Formula & Space group & System & Method & Remark & Result \\
\hline
O vacancy in amorphous In–Hf–Zn–O with a cation ratio In:Hf:Zn of 3:1:2 & - & - & HSE06 & a learned potential made the glass; probably too shallow; leaves out levels buried in the valence band; some of its traps are shallow in r2SCAN, and may ionise in a larger cell & standard deviation among sites of the filled Kohn-Sham defect level, charge state 0 0.46 eV \\
vacant As site close to the coherent, pseudomorphic In₀.₅Al₀.₅As/In₀.₅Ga₀.₅As(001) interface & - & depth in In₀.₅Al₀.₅As = 5.1 Å relative to interface 1, first-shell neighbours 2×Al, 2×In & r²SCAN & one site in one model; one charge is only metastable; the defect moves or rebonds away from this site; not converged with the cell's size; the same calculation in HSE06 missed its lab check & energy of the -1/-3 transition level relative to the valence-band edge of In₀.₅Ga₀.₅As 0.96 eV \\
CCC* dissociation into C2* and C* on the Al/Co-terminated CoAl(110) surface & - & - & r2SCAN+rVV10//rev-vdW-DF2 & not checked against measurements; the energy of spin polarization is rev-vdW-DF2's; the program warned about an electronic state; the slab's lower magnetic state isn't used & reaction energy at infinite separation of the adsorbed species -0.11 eV \\
the gas-phase ion-pair formation e⁻ + TiCl3(Me-amd) → TiCl3⁻ + Me-amd⁺ (rearranged) + e⁻ & - & Me-amd: N,N'-dimethylacetamidinato & PBE0-D3(BJ)//ωB97X-D3(BJ) & not checked against measurements & thermochemical threshold at 0 K 9.62 eV \\
reaction Ir(CH2CHCHCH2)(Cp)* + O* → Ir(CH2CHCHCH)(Cp)* + OH* on Ir(100) & - & - & harmonic transition-state theory on r2SCAN+rVV10//rev-vdW-DF2 & the same calculation in rev-vdW-DF2 missed its lab check on barriers; the path may rise further; a lower path, on which other bonds change too, may exist; only an estimate, as no saddle converged & log10 of the forward rate constant in site⁻¹ s⁻¹ at 200 °C and unit coverages 5.7; log10 of the forward rate constant in site⁻¹ s⁻¹ at 300 °C and unit coverages 6.8; log10 of the forward rate constant in site⁻¹ s⁻¹ at 400 °C and unit coverages 7.6; 300 °C reverse rate constant per site at unit coverages, log10(k/s⁻¹) -28.1 \\
uncovered monoclinic HfO₂ (1̄11) & - & ligand transfer O* + WOF4 → O-WOF3* + F*, which hands F to a top Hf atom (originally bonded to 6 O), surface unit cell of 1.31 nm² & rev-vdW-DF2//r2SCAN+rVV10 & not checked against measurements & adsorption energy before reaction (negative if bound) -2.80 eV; ΔE_rxn (separated reactants → product) -2.49 eV \\
a-InZnO (In:Zn = 5:1) & - & O atom (neighbours In at 2.08 Å (which has 5 O), In at 2.09 Å (5 O), Zn at 2.18 Å (5 O), In at 2.38 Å (5 O); 1.88 Å from the defect) at an O vacancy (charge +2; the missing O was bonded to 2 In and 1 Zn; nearest metals Zn at 2.3 Å, In at 2.3 Å, In at 2.5 Å, Zn at 3.0 Å and Zn at 3.1 Å), convolved with a 1 eV broadening function, energies calibrated on the observed peak of ZnO & LAK with a full core hole on r2SCAN geometries & such values missed their lab check; a learned potential made the glass & photon energy at which the O K-edge absorption cross section first reaches 0.25 Mb 531.43 eV; normalized first moment of the O K-edge XAS spectrum over 528–548 eV 538.31 eV; energy of the 1st of 3 peaks in the oxygen K-edge X-ray absorption spectrum 533.1 eV; energy of the 2nd of 3 peaks in the O K-edge XANES 538.0 eV; O K-edge absorption peak energy (3rd of 3 peaks) 543.6 eV \\
an O vacancy in amorphous InGaZnO4 of low density (5.24 g/cm³) & - & 168-atom sample no. 2 & HSE06 + transition-state theory with r2SCAN prefactors & a learned potential made the glass; not checked against measurements & log10 D (cm²/s) at 100 °C, E_F at the CBM, with trapping in charge state 0 -24.7; log10 D (cm²/s) at 200 °C, E_F at the CBM, with trapping in charge state 0 -19.8; log10 D (cm²/s) at 300 °C, E_F at the CBM, with trapping in charge state 0 -16.7; log10 D (cm²/s) at 400 °C, E_F at the CBM, with trapping in charge state 0 -14.5 \\
reaction Al(iPr-amd)I* → Al(iPr-amd)* + I* on Al/Cu-terminated θ-CuAl2(101) & - & iPr-amd: N,N'-diisopropylacetamidinate & rev-vdW-DF2 & this method puts whole depositions too far uphill & reaction energy at infinite separation of the adsorbed species 0.06 eV \\
Si (silicon) & - & substitutional gold atom adjacent to a substitutional sulfur atom, most stable geometry for each charge state & HSE06 & the spin is unsure & lowest principal value of the elastic dipole tensor for q = +1, E_F = E_VBM (positive = expansive) -0.8 eV; intermediate principal value of the elastic dipole tensor (positive = expansive) for charge state +1, Fermi level at the VBM -0.8 eV; elastic dipole tensor, max. principal value (q = +1, E_F at VBM, > 0 for expansion) 7.6 eV \\
(111)-oriented TiN with one NH on every N site of the next growth layer & - & surface N atom (bonded to 3 Ti, and to Al of the adsorbate; level with the adsorbate-free surface's top heavy atom) beside intact adsorbed AlMe2Cl, adsorbate coverage of 1.08 per nm² & PBEsol ΔSCF on r2SCAN+rVV10 geometries & its lab check passed, but had no case like this; an idealized termination; a bond of the surface opens & N 1s BE (vs. E_F, one-point calibration to experiment) 396.08 eV; nitrogen 1s core-electron binding energy shift (ΔCEBE) from the same level in the substrate -1.35 eV \\
interstitial-type O defect near the boundary of non-crystalline HfO₂ on non-crystalline SiO₂ & - & d = 4.0 Å from interface 1 into a-SiO₂, bonding: 2 O (q = +2), 3 Hf (q = -2) & r²SCAN & one site in one model; the defect moves or rebonds away from this site; its depth differs with its charge; the same calculation in HSE06 missed its lab check & effective Hubbard correlation energy U of the defect at charge +1 0.36 eV; effective Hubbard correlation energy U of the defect at charge 0 0.54 eV \\
adsorbed C₂H₅ → adsorbed C₂H₄ + adsorbed H on η2-CuAl(001) with Al/Cu termination, lattice axes labelled so that b < c < a & - & - & optB88-vdW//rev-vdW-DF2 & not checked against measurements & reaction energy at infinite separation of the adsorbed species 0.04 eV \\
cubic Y2O3 & Ia-3 & Al on Y's site next to Al on Y's site, charge -1, spin 1/2, on the Y site with 6 O at a mean 2.28 Å and the Y site with 6 O at a mean 2.28 Å, about C1 symmetry, nucleus: Y with 6 O at 2.23 to 2.39 Å, 3.76 Å from the atom with the most spin & r2SCAN on HSE06 geometries & hardly checked against measurements for such a metal; the orbital term is left out, and may be large; the isotropic part lacks core polarization & isotropic part of the ⁸⁹Y hyperfine tensor -39.9 MHz; ⁸⁹Y dipolar hyperfine coupling constant T (A∥ = A_iso + 2T) -4.44 MHz \\
a-In–Ga–Zn–O with cation ratio In:Ga:Zn = 1:3:2 & - & Ga atom (bonded to 4 O; 3.41 Å from the defect) at an O vacancy with one H 2.5 Å away (charge -1; as H on metal; the missing O was bonded to 2 In, 1 Ga and 1 Zn; the metals nearest to the vacant site are In at 1.8 Å, In at 1.9 Å, Ga at 2.3 Å, Zn at 2.5 Å and Zn at 3.7 Å) & HSE06 on r2SCAN geometries & such values missed their lab check; a learned potential made the glass; metals trap two of the electrons, and in HSE06 such forms are almost never as stable as charge +1 & ⁷¹Ga QCC (C_Q) 14.7 MHz \\
the aqueous cleavage of the Si-O bond of SiF3-OSn(OH)3 (a cluster model of a silicate of Sn) by H3PO4 & - & 3 further explicit waters, etchant at 1 mol/L, associative path & PBE0-D3(BJ)/SMD//B3LYP-D4 & this method missed its lab check; the metal has fewer neighbors than in many solids, so may react far more easily than its film; the metal may hold too few waters; forms with a further bridge, which can be much lower, were left out & maximum Gibbs energy rise from the reactants or any minimum to a later transition state at 25 °C 45.7 kJ/mol; base-10 logarithm of the per-bond Eyring rate in s⁻¹ at 25 °C and an etchant concentration of 1 mol L⁻¹ 4.8 \\
pristine (110) face of NiAl & - & ordered monolayer of the phosphonic acid C8H19O3P (R-PO(OH)2 → RPO3* + H2, R = octyl) & r2SCAN+rVV10 on rev-vdW-DF2 geometries & this kind of calculation missed its lab check; at one density or more, the molecules pull a cation off the surface, and may etch it & grafting density that minimizes the energy per molecule (candidates 3.46 and 4.33) 3.46 molecules/nm² \\
amorphous In-Ga-Zn oxide (In:Ga:Zn = 3:2:1) & - & O atom (bonded to 3 In; 2.82 Å from the defect) at an O vacancy holding one H (charge -1; as H on metal; the missing O was bonded to 4 In; nearest metals In at 1.9 Å, In at 2.1 Å, In at 2.4 Å, In at 2.9 Å and Ga at 3.5 Å) & HSE06 on r2SCAN geometries & such values missed their lab check; a learned potential made the glass; it may ionize in a larger cell; metals trap two of the electrons, and in HSE06 such forms are almost never as stable as charge +1 & oxygen-17 quadrupolar coupling C_Q 4.48 MHz \\
TaSi₂ (tantalum disilicide) & P6₂22, hexagonal & unsupported 0.37-nm-thick nanosheet with (101̄0) faces, made, 5-layer slab, Si-terminated on both sides, outermost Si–Si interlayer spacing 0.66 Å before relaxation & PBEsol + non-self-consistent spin-orbit coupling on rescaled r2SCAN geometries & - & g(E_F), electronic density of states per atom at the Fermi level 0.521 states/(eV atom) \\
Ta₂N (ditantalum nitride) & P3̄1m, trigonal & germanium substituting for nitrogen, lowest-energy inequivalent site & r²SCAN & - & Ge Bader charge -1.44 e; μ(Ge) 0 μ_B; trace of the relaxation volume tensor 16.4 Å3; nearest Ge–Ta separation 2.40 Å \\
reaction Al(N(CH3)2)2(CH3)* → Al(N(CH3)2)(CH3)* + N(CH3)2* on Al-terminated Al3Ti(110) precovered with 8.6 C per nm² & - & 1.4 nm² surface supercell & harmonic transition-state theory on rev-vdW-DF2 & this method missed its lab check on clean surfaces' barriers; the surface itself rearranges; the layer rearranges into a lower form than its reference; the layer has a lower arrangement that the search missed; counts from the reactant's rearranged layer; may include a further rebuilding of the surface & log10 of the rate constant of the forward reaction in s⁻¹ at 200 °C 8.8; log10 of the rate constant of the forward reaction in s⁻¹ at 300 °C 9.7; log10 of the rate constant of the forward reaction in s⁻¹ at 400 °C 10.2; 300 °C reverse rate constant per site at unit coverages, log10(k/s⁻¹) 7.3 \\
adsorbate-free W(110) & - & F atom (bonded to W, and to W of the surface; one of 3 alike) of intact adsorbed WF6, adsorbate coverage of 0.88 per nm² & r2SCAN ΔSCF on r2SCAN+rVV10 geometries & its lab check passed, but had no case like this; at best metastable, as a reacted form is lower & F 1s BE (vs. E_F, one-point calibration to experiment) 684.86 eV \\
a-In–Ga–Zn–O with cation ratio In:Ga:Zn = 3:1:1 & - & In atom (bonded to 5 O; 3.53 Å from the defect) at an O vacancy (charge +2; the missing O was bonded to 3 In and 1 Zn; nearest metals In at 2.5 Å, In at 2.6 Å, Zn at 2.7 Å, In at 2.9 Å and In at 3.4 Å) & HSE06 on r2SCAN geometries & such values missed their lab check, which had only other elements; a learned potential made the glass & nuclear quadrupole interaction constant C_Q(¹¹⁵In) 120 MHz \\
NiSi₂(s) growth from the gas-phase reactants Ni(PF₃)₄ + 2 SiHCl₃ + 2 H₂ with 4 PF₃ and 6 HCl as gaseous by-products & - & - & RPBE//rev-vdW-DF2 & this method missed its lab check, putting depositions too far uphill & Gibbs free energy change at 300 °C for gaseous reactants and products each at 1 bar 0.13 eV; Gibbs free energy change at 400 °C for gaseous reactants and products each at 1 bar -0.61 eV \\